Computed values

Within r2SCAN+rVV10, Hf₂ZrPtSe₇Te (Pm) (remark: doubtful: it includes the strain energy of another functional's geometry) is found to have an energy relative to the composition-weighted average of Hf₂Zr₂Se₇Te and Hf₂Pt₂Se₇Te in their Pm forms of 25.39 meV/atom.